{"formula": "intermetallic MnCo2Ni3", "sg": "C2/m, no. 12", "xc": "PBEsol", "average Mn-site bond length (12 nearest neighbors) [angstrom]": 2.491}